First-principles data

r²SCAN+rVV10 predicts that an unsupported 6-cation-layer Hf0.5Zr0.5O2 (010) slab cleaved from the monoclinic P21/c phase (alternating Hf and Zr planes, 2 H2O adsorbed per 27 Å² cell on each surface) (remark: not checked against measurements) has a surface stress σs parallel to the 5.11 Å side of the cell (+ tensile, − compressive) of 0.33 N/m, a surface stress component perpendicular to the 5.11 Å axis (positive in tension) of -1.81 N/m and an abs. shear surface stress (along the 5.11 Å cell axis) of 0.75 N/m.